Q: What does RPBE ΔSCF on r2SCAN+rVV10 geometries give for a C atom (bonded to 3 H and N; one of 2 alike) of intact adsorbed SiMe3(NMe2) on bare Rh(111) surface (adsorbed at a surface density of 1.01 × 10¹⁴ per cm²) (remark: its lab check passed, but had no case like this)?
A: The C 1s core-level binding energy relative to E_F (calibrated against one experimental peak) is 285.35 eV.

Q: What does HSE give for near-interface W_In plus H in an a-Al2O3/a-In3GaZn2O8 stack (at a depth of 6.5 Å in amorphous In3GaZn2O8 from interface 1) (remark: one site in one model; the glass itself may hold the carrier; this method missed its lab check)?
A: The trap energy E_T − E_V for the +4/+3 transition, with respect to the a-In3GaZn2O8 valence band is 1.95 eV.

Q: What does r2SCAN-D4//ωB97X-D3(BJ) give for the gas-phase dissociative electron attachment e⁻ + Si2H5(NiPr2) → SiH3SiH2NCH(CH3)2⁻ + iPr (parent molecule: (diisopropylamino)disilane) (remark: not checked against measurements)?
A: The thermochemical onset at 0 K is 1.02 eV.

Task: estimate the r2SCAN+rVV10 result for the 6-cation-layer rutile (P42/mnm) TiO2(101) slab in vacuum (2×1 slab, coverage of 1 H2O per 50 Å² on each face) (remark: not checked against measurements).
Answer: cation sublattice layer spacing L1–L2 (L1 at the surface, both faces averaged) 2.393 Å, cation sublattice layer spacing L2–L3 (L1 at the surface, both faces averaged) 2.550 Å and cation sublattice layer spacing L3–L4 (L1 at the surface, both faces averaged) 2.433 Å